* otherwise hydrogen-covered silicon (110) surface, reaction GeCl4(g) → GeCl3* + Cl* (dissociative adsorption) at two top atoms that surface each other across a trough (bare Si and bare Si), surface cell area 1.25 nm²: transition-state theory on r2SCAN+rVV10 (remark: this method missed its lab check on barriers) log rate (base 10, s⁻¹ per free site) with the gas at 1 Torr as the initial state, at 400 °C 4.1, log rate (base 10, s⁻¹ per free site) with the gas at 1 Torr as the initial state, at 600 °C 3.7, log rate (base 10, s⁻¹ per free site) with the gas at 1 Torr as the initial state, at 800 °C 3.5, log rate (base 10, s⁻¹ per free site) with the gas at 1 Torr as the initial state, at 1000 °C 3.5